First-principles data

Formula  Symmetry  Theory  Magnetic moment [μ_B/atom]
GaV₂Mg₃  Fd3̄m  PBE  0.00